Computed values

Q: What does PBEsol + SOC give for RhPtZn2 in Fm-3m?
A: The high-energy cut-off of the phonon spectrum is 31 meV.